a free-standing (010) film of 8 cation layers cut from non-polar orthorhombic (Pbcn) HfO2, indexed on a 4.9 × 5.7 × 5.2 Å cell, bare / r²SCAN+rVV10 (remark: not checked against measurements) / vertical distance from cation layer 1 to cation layer 2, counted from the surface and averaged over the upper and lower faces 2.796 Å / vertical distance from cation layer 2 to cation layer 3, counted from the surface and averaged over the upper and lower faces 2.843 Å / vertical distance from cation layer 3 to cation layer 4, counted from the surface and averaged over the upper and lower faces 2.850 Å / vertical distance from cation layer 4 to cation layer 5, counted from the surface and averaged over the upper and lower faces 2.852 Å